Computed values

r²SCAN run on Sn2Mg2BaO7 in #139 finished: compression modulus = 155 GPa